Computed values

| compound | space group | theory | energy of formation [eV per atom] | expt. |
|---|---|---|---|---|
| Y₅Zn₂ | C2/c | DFT-r2SCAN | -0.18 | - |
| Mg3ZnTe4 | P-43m | r2SCAN0 | -1.03 | - |
| YTa2Al4 | I4/mmm | DFT-r2SCAN | -0.43 | - |
| SrZnOSe | P6₃mc | DFT-r2SCAN | -2.01 | - |
| B3 calcium telluride | - | DFT-r2SCAN | -1.64 | CaTe (B1, Fm-3m): formation enthalpy -263.6 kJ/mol (298.15 K) |
| Ta4W3Ru | Pmmm | DFT-r2SCAN | -0.23 | - |
| Ba2U2O7 | Imma | r2SCAN+U | -3.54 | Ba2U2O7 (phase not stated): formation enthalpy -3740 kJ/mol (298.15 K, solution calorimetry) |
| Cd2Mn3O8 | C2/m | r2SCAN+U | -1.76 | - |
| Ba₆PdPt | P3̄1c | DFT-r2SCAN | -0.45 | - |
| Co2GeAs | P21/c | DFT-PBEsol | -0.38 | - |
| Ca₃InN₃ | P6₃/m | DFT-r2SCAN | -0.74 | - |
| Sc₂PS | R3̄m | DFT-r2SCAN | -1.97 | - |
| GdPdSi₃ | P2/m | r2SCAN+rVV10 | -0.67 | - |
| InO (indium monoxide) | I4/mmm | r2SCAN+rVV10 | -1.57 | - |
| Hf₅B₆ | Cmmm | DFT-r2SCAN | -0.86 | - |
| Ni2Si(P2O7)2 | C2/c | r2SCAN+U | -2.35 | - |
| ZrSnTe₄ | Cmc2₁ | vdW-DF3-opt2 | -0.54 | - |
| Y₂CrSbO₇ | Imma | r2SCAN+U | -2.97 | - |
| Ta3S2 | I4/mmm | vdW-DF-cx | -0.71 | - |
| YHfCoAs2 | P63mc | DFT-r2SCAN | -1.18 | - |
| TaMo₃ | Pm3̄n | DFT-r2SCAN | 0.07 | - |
| Ca₂Pd₃Ge | R3̄m | DFT-r2SCAN | -0.81 | - |
| Hg₂CdZnS₄ | I4̄2m | DFT-r2SCAN | -0.55 | - |
| SrNiSi₃ | I4mm | DFT-PBEsol | -0.54 | - |
| La₂SeS₂ | P3̄m1 | DFT-r2SCAN | -2.46 | - |
| HfP | Fm-3m | DFT-r2SCAN | -1.36 | - |
| Tb₂SeS | R3m | DFT-r2SCAN | -2.19 | - |
| Al2TcCl6 | Fm-3m | DFT-r2SCAN | -0.72 | - |
| Tl₂VF₄ | I4/mmm | DFT-r2SCAN | -2.41 | - |
| TiV₂ | I4/mmm | DFT-PBEsol | 0.04 | - |
| BaThN₂ | P6₃/mmc | DFT-r2SCAN | -1.43 | - |
| Mg2NF | I41/amd | r2SCAN+rVV10 | -2.08 | - |